Computed values

HSE gives TlTbCl4 (C2/c) (remark: 4f levels left out) a calculated least direct gap of 5.61 eV and a calculated band gap with spin-orbit coupling of 5.40 eV.
HSE predicts that Li2TeCl6 (P-31m) has a calculated least direct gap of 3.43 eV.
HSE gives Zn₂SnGeN₄ (Pc, No. 7) a calculated least direct gap of 2.18 eV and a calculated band gap with spin-orbit coupling of 2.18 eV.
HSE gives TaNb₂O₆ (P4₂/mnm, No. 136) a calculated least direct gap of 0.75 eV, a density of 7.21 g/cm³ and an energy above competing phases of 49 meV/atom.
Experiment gives ZnGa2O4 (Fd-3m) a density of 6.1544 g/cm³. HSE gives cubic spinel ZnGa₂O₄ a calculated least direct gap of 4.60 eV, a density of 6.17 g/cm³ and an energy above competing phases of -51 meV/atom.
r²SCANh predicts that La2W2O9 (P-1) has a calculated least direct gap of 4.34 eV, a density of 7.52 g/cm³ and an energy above competing phases of -25 meV/atom.
As measured, CuGaSiSe4 (tetragonal) has a density of 4.71 g/cm³ (calculated from X-ray cell). HSE gives CuGaSiSe₄ (I4̄, No. 82) a calculated least direct gap of 2.66 eV, a density of 4.80 g/cm³ and an energy above competing phases of 18 meV/atom.
HSE gives CdZn4Te5 (P3m1) a calculated least direct gap of 1.86 eV.
r²SCANh predicts that Si3As4 (P-43m) has a calculated least direct gap of 1.18 eV, a calculated band gap with spin-orbit coupling of 1.09 eV, a density of 4.23 g/cm³ and an energy above competing phases of 71 meV/atom.
r²SCAN gives SrMg₃GeN₄ (Cm, No. 8) a calculated least direct gap of 1.75 eV.
HSE gives In₆WO₁₂ (R3̄, No. 148) a calculated least direct gap of 3.78 eV, a density of 7.58 g/cm³ and an energy above competing phases of 30 meV/atom.
HSE predicts that calcite-type GaBO3 (R-3c) has a calculated least direct gap of 6.26 eV.